With r2SCAN, we obtain for a neutral In-on-P antisite (site 1 of 4) in InAl3P4 (space group R3m) (32-atom cell) (remark: doubtful) a net μ_spin per cell of 0.222 Bohr magnetons and a largest local magnetic moment (spin contribution) of 0.026 Bohr magnetons. With r2SCAN, we obtain for the (100) tetragonal CoAlGe surface (space group P4/nmm, no. 129) (slab thickness = 5.8 Å) an average nearest-neighbor distance ⟨dNN⟩ of 2.379 Å, a slab thickness between the outermost nuclei of 4.303 Å and a minimum interatomic distance of 2.327 Å. Calculations on a neutral Ga_Ru center in rhombohedral Mg2RuGa3 (space group R-3m, no. 166) (24-site supercell, all Δμ = 0 relative to the elemental phases) with SCAN+rVV10 yield a defect formation energy of 2.19 eV. Calculations on a neutral Cl vacancy (4-fold site) in KMgCl3 (space group P4/mbm) (40-atom cell, from the pure elements) with HSE06 (remark: doubtful: it includes the strain energy of another functional's geometry) yield a defect formation energy of 4.52 eV. With PBEsol, we obtain for a slab cut parallel to the (001) plane of NdTeCl (with a thickness of about 8 Å) a lattice parameter a of 4.408 Å, an average nearest-neighbor distance ⟨dNN⟩ of 3.037 Å and a z_max − z_min of the atomic positions of 5.958 Å. Calculations on trigonal CsMgTlCl6 (space group P312, no. 149) with PBEsol yield a polycrystalline shear modulus in the Voigt-Reuss-Hill approximation of 6.36 GPa, a modulus of elasticity (Hill average) of 16.89 GPa, an elastic stiffness coefficient c11 of 30.98 GPa, an elastic stiffness coefficient c12 of 14.94 GPa and an elastic stiffness coefficient c13 of 10.95 GPa. With rVV10, we obtain for a neutral V_Nb center (site 1 of 2) in orthorhombic TaNb2MoS8 (space group Pmm2, no. 25) (24-site supercell, all Δμ = 0 relative to the elemental phases) a defect formation energy of 5.21 eV. Calculations on a Hf_Sc center (site 2 of 5) in triclinic Sc2Te3 (space group P-1, no. 2) (1-in-16 replacement) with r2SCAN yield a substitution energy of 1.44 eV. Calculations on a slab cut parallel to the (110) plane of MnPtCuAl (with a thickness of about 11 Å) with HISS yield a calculated energy band gap of 0.00 eV. Calculations on the (010) monoclinic ZrTiTe3 surface (space group P21/m, no. 11) (slab thickness = 3.8 Å) with r2SCAN yield a surface formation energy of 0.46 J/m2. Calculations on a neutral Ge vacancy (4-fold site) in Y2Ir4GaGe3 (space group P-4m2) (30-atom cell) with PBEsol yield a density of electronic states g(E) within roughly 0.4 eV on either side of the Fermi level of 0.452 states/eV per atom. With PBEsol, we obtain for rhombohedral Mg4Au3In (space group R-3m, no. 166) a density of electronic states g(E) within roughly 0.2 eV on either side of the Fermi level of 0.279 states/eV per atom. With PBEsol, we obtain for a neutral Vac_Ta center (site 1 of 2) in triclinic Ta4VMoC4 (space group P-1, no. 2) (supercell of 30 atoms) a density of electronic states g(E) within roughly 0.4 eV on either side of the Fermi level of 0.428 states/eV per atom. With PBEsol+DMFT, we obtain for the (010) surface of Fe2CoNi3 (space group Cmmm) (10.4 Å film) a max. long-lived d moment (PM state) of 2.758 Bohr magnetons and a max. d-shell μ_inst of 2.899 Bohr magnetons. Calculations on F substituting for O (next to 1 Ca and 2 Sn) in K2CaSnO4 (space group P2/m) (1 in 16) with BLYP (remark: doubtful: it includes the strain energy of another functional's geometry) yield a substitution energy of -1.04 eV. With r2SCAN, we obtain for rhombohedral Ba2In3GaO8 (space group R-3m, no. 166) an average volume per atom of 15.4 Å³/atom. With PBEsol, we obtain for a Si_Ge center in orthorhombic Ba4GeP (space group Fddd, no. 70) (1-in-4 replacement) a density of electronic states g(E) within roughly 0.4 eV on either side of the Fermi level of 0.643 states/eV per atom. Calculations on a neutral Fe_i center in tetragonal YFePdSi2 (space group I-4m2, no. 119) (25-site supercell, all Δμ = 0 relative to the elemental phases) with r2SCAN yield a defect formation energy of 3.16 eV. Calculations on a neutral Sn_i center in orthorhombic Sr3Zn2Sn2 (space group Immm, no. 71) (supercell of 35 atoms) with HSE06 yield a density of electronic states g(E) within roughly 0.4 eV on either side of the Fermi level of 0.347 states/eV per atom. Calculations on the (110) orthorhombic In2GaAs3 surface (space group C2221, no. 20) (slab thickness = 11.3 Å) with HSEsol yield an IP of 4.99 eV. With mBEEF, we obtain for Zr3Ru2Si4 (space group C2/m) a density of electronic states g(E) within roughly 0.2 eV on either side of the Fermi level of 0.443 states/eV per atom. With PBEsol, we obtain for a Zr_Co center in α-Co (space group P63/mmc, no. 194) (1-in-36 replacement) a density of electronic states g(E) within roughly 0.4 eV on either side of the Fermi level of 1.000 states/eV per atom, a DOS spin polarization near EF of -48.27 % and a largest local magnetic moment (spin contribution) of 1.684 Bohr magnetons. With MACE-MPA-0 (machine-learned potential), we obtain for tetragonal La4Sb3Bi (space group I4/mmm, no. 139) a polycrystalline shear modulus in the Voigt-Reuss-Hill approximation of 30.98 GPa, a modulus of elasticity (Hill average) of 76.85 GPa, an elastic stiffness coefficient c11 of 117.7 GPa, an elastic stiffness coefficient c12 of 15.00 GPa, an elastic stiffness coefficient c13 of 15.13 GPa and an elastic stiffness coefficient c33 of 117.8 GPa. Calculations on La2Ag4InGa3 (space group P-4m2) with HSE06 yield a density of electronic states g(E) within roughly 0.4 eV on either side of the Fermi level of 0.475 states/eV per atom. Calculations on monoclinic VMn2Se3 (space group Pm, no. 6) with HSE06 yield a calculated maximum gap around the Fermi energy of 0.615 eV, a calculated electronic gap between occupied and empty levels of 0.615 eV and a largest local magnetic moment (spin contribution) of 4.156 Bohr magnetons. Calculations on the (100) tetragonal MgAg2GeS4 surface (space group I-4, no. 82) (slab thickness = 11.3 Å) with vdW-DF3-opt2 yield an E_vac − E_CBM of 4.98 eV. Calculations on a Ge_In center in trigonal InGa5S6 (space group P3m1, no. 156) (1-in-4 replacement) with rVV10 (remark: doubtful: the moment doesn't fit the electron count, so bands are partly filled on this k-mesh) yield a calculated maximum gap around the Fermi energy of 0.321 eV and a calculated electronic gap between occupied and empty levels of 0.000 eV. Calculations on Sb substituting for Ta in B-Ta2O5 (space group C2/c) (1 in 8) with PBEsol yield a substitution energy of 5.38 eV. Calculations on a slab cut parallel to the (110) plane of Ti2NbSb (thickness: approx. 10 Å, indexing: ordered cell) with PBEsol yield a density of electronic states g(E) within roughly 0.2 eV on either side of the Fermi level of 0.968 states/eV per atom. Calculations on orthorhombic Ir2S3 (space group Pbcn, no. 60) with PET-OMAD-S (machine-learned potential) yield an E_f of -0.48 eV/atom. In experiments on Ir2S3 (Pbcn), the formation enthalpy is -234 kJ/mol. With HISS, we obtain for the (100) surface of VW2GeSi5 (space group Fmm2) (4.5 Å film) a work function of 4.54 eV. With PBEsol, we obtain for a neutral Pb_i center in trigonal PbCo2F6 (space group P-31m, no. 162) (supercell of 27 atoms) a net μ_spin per cell of 18 Bohr magnetons and a largest local magnetic moment (spin contribution) of 2.516 Bohr magnetons.